Computed values

1. h-boron nitride, Li substitutional on B (Li_B), optimal growth conditions for doping, Li at -0.68 eV and B at -1.77 eV on a chemical-potential scale where the pure elements are 0: r2SCAN+rVV10 with HSE06 band edges (remark: not converged with the cell's size; not checked against measurements) formation energy E_f of the defect with charge 0 for a Fermi level at the top of the valence band 5.39 eV, formation energy E_f of the defect with charge -1 for a Fermi level at the top of the valence band 8.01 eV, formation energy with the Fermi level at midgap 5.26 eV